Simulation summary

## TaTiAl6 (C2/m)
PBE results
remark: doubtful: it includes the strain energy of another functional's geometry
formation enthalpy: -0.37 eV/atom

## HgCdSe2 (P3m1)
PBEsol results
formation enthalpy: -0.37 eV/atom

## Ru4SnSi3 (R3)
PBE results
formation enthalpy: -0.37 eV/atom

## CoPd (P-6m2)
PBE results
formation enthalpy: 0.11 eV/atom

## CdSe2O5 (C2/c)
SevenNet-l3i5 (machine-learned potential) results
formation enthalpy: -0.89 eV/atom
measured: CdSe2O5 (phase not stated): formation enthalpy -828 kJ/mol (298 K)

## NiAgIr2 (P4mm)
SevenNet-0 (machine-learned potential) results
formation enthalpy: 0.23 eV/atom

## Mn2Ni4ZnSi (R-3m)
PBEsol results
formation enthalpy: -0.28 eV/atom

## K2PbSiO4 (Pmmm)
r2SCAN results
remark: doubtful: it includes the strain energy of another functional's geometry
formation enthalpy: -1.40 eV/atom

## WMo3O12 (Pm)
rVV10 results
formation enthalpy: -2.13 eV/atom

## CuSe (P63mc)
PET-OMAD-S (machine-learned potential) results
remark: doubtful: it includes the strain energy of another functional's geometry
formation enthalpy: -0.08 eV/atom
measured: CuSe (α, P63/mmc): formation enthalpy -39.5 kJ/mol (298.15 K, direct synthesis calorimetry)

## Ge3Sn3C2 (R3m)
revPBE results
formation enthalpy: 0.51 eV/atom

## AuSn2 (I4/mmm)
PBE results
formation enthalpy: -0.06 eV/atom
measured: AuSn2 (ε, Pbca): formation enthalpy -42.43 kJ/mol (273 K)